Calculated properties

With r²SCAN, we obtain for an In atom (bonded to 5 O and 1 H; to 5 O without the defect; 1.93 Å from the defect) at interstitial H (charge -1; as H on metal; nearest metals In at 1.8 Å, In at 1.9 Å, In at 2.6 Å, Zn at 3.2 Å and In at 3.6 Å) in melt-quenched amorphous InGaZnO4 (quench rate 270 K/ps) (remark: not checked against measurements; a learned potential made the glass; usually not the lowest form at this charge; without the cell's charged background, about 0.2 eV higher per unit of positive charge; with the core hole its sign may differ) an initial-state In 1s binding-energy shift (relative to its element's mean in the defect-free film) of -0.07 eV and an initial-state In 1s binding-energy shift (relative to the same atom without the defect) of -0.07 eV.